r²SCAN+DMFT at 600 K with no U on the anions predicts that NiMn2GeO6 (R3, rhombohedral) (double counting: following, bands: r2scan, kelvin: 600, wavelength: 633) has a gap of the paramagnet in DMFT's optics of 1.9 eV, a reflectance at 633 nm by DMFT of 18 %, an absorption coefficient at 633 nm by DMFT of 2.2 per μm, a photon energy at which an insulator's absorption reaches 5 per μm by DMFT of 2.2 eV and a solar absorptance of a 200 nm film by DMFT of 30 %.
HSE predicts that SrCu2Sn2Te4 (Cm, monoclinic) has a calculated least direct gap of 0.62 eV.
HSE predicts that CuCdAlTe3 (Cm, monoclinic) has a calculated band gap of 1.5 eV.
r²SCAN, for one domain at 0 K predicts that HfGeC6 (P63mc, hexagonal) has a size of the longitudinal piezoelectric coefficient d along c of 0.1 pC/N.
HSE predicts that Ag2In2Mo9Se11 (C2/c) has a calculated least direct gap of 1.36 eV, a density of 6.90 g/cm³ and an energy above competing phases of 2 meV/atom.
phonons at Γ and the response to a field (r²SCAN+rVV10) predicts that GeSbTe (P3m1, trigonal) (temperature: 900, bands: hse06, carriers: electrons, doping: 19) has a static permittivity, as AMSET was given it of 66.4 and a polar phonon's effective energy of 16 meV.
Boltzmann equation in PET-OMat, on a structure that the potential relaxed and DFT didn't gives AlMoO3 (R3m, rhombohedral) (temperature: 300) (remark: without scattering by spins) a mean lattice thermal conductivity at 300 K by the Boltzmann equation in a learned potential of 52.83 W/(m K), a lattice thermal conductivity in its best direction at 300 K by the Boltzmann equation in a learned potential of 60.77 W/(m K), a lattice thermal conductivity in its worst direction at 300 K by the Boltzmann equation in a learned potential of 36.95 W/(m K), a ratio of the best direction's lattice thermal conductivity to the worst's at 300 K by the Boltzmann equation in a learned potential of 1.64, a mean lattice thermal conductivity with one isotope of each element at 300 K by the Boltzmann equation in a learned potential of 56.47 W/(m K) and a lattice thermal conductivity along a at 300 K by the Boltzmann equation in a learned potential of 60.77 W/(m K).
r²SCAN predicts that Sr2C12HF (P-6m2, hexagonal) has a shear modulus of 88 GPa and a Young's modulus of 219 GPa.